α-cristobalite SiO2(101) surface with 4.9 single silanol groups per nm², Sn atom (in C6H20HfN3O3Sn; bonded to O and 3 N) of the adsorbed product of the step Hf-O-H* + Sn(NMe2)4 → Hf-O-Sn(NMe2)3* + HNMe2 (earlier: HfCl4 binds at O-H and loses Cl as HCl, then H2O replaces the grafted group's Cl with OH, releasing HCl (three times)), 0.61 nm⁻² coverage; r²SCAN+rVV10 (remark: the product may have lower forms); Sn–O bond length: 1.97 Å; shortest Sn–N bond length: 2.00 Å; distance from Sn to its farthest bonded N neighbor: 2.11 Å; height z (z = 0 at the top heavy atom of the adsorbate-free surface): 2.8 Å